formula; symmetry; functional; result
PdAu5Sn2; Pmm2; DFT (PBE); density of states within about 0.2 eV of the Fermi level 0.291 states/eV per atom
LaZn; Pm-3m; DFT-LDA; "density of states within about 0.2 eV of the Fermi level 0.998 states/eV per atom; mean Fermi velocity 4.289 10⁵ m/s; Drude plasma energy (mean over directions) 5.058 eV; resistivity times mean free path, ρλ (mean over directions) 10.76 10⁻¹⁶ Ω m²"
V4MoCAs4; P3m1; DFT (PBEsol); density of states within about 0.2 eV of the Fermi level 0.479 states/eV per atom
Cu2NiAl; Fm-3m; DFT (PBEsol); "density of states within about 0.2 eV of the Fermi level 0.410 states/eV per atom; mean Fermi velocity 7.933 10⁵ m/s; elastic constant C11 166.5 GPa; elastic constant C12 169.7 GPa; elastic constant C44 129.0 GPa"